Calculated properties

Pca2_1 ZrO2 (111) slab in vacuum (5 cation layers), polar axis [001], NH occupying surface O sites at a coverage of 2 per 46 Å² on each face; r²SCAN+rVV10 (remark: not checked against measurements; includes the effect of the field from its faces' net charge); excess stress per face along the cell's 7.17 Å edge (positive if tensile): 2.17 N/m; excess stress per face perpendicular to the cell's 7.17 Å edge (positive if tensile): 2.77 N/m; magnitude of the shear excess stress per face along the cell's 7.17 Å edge: 0.19 N/m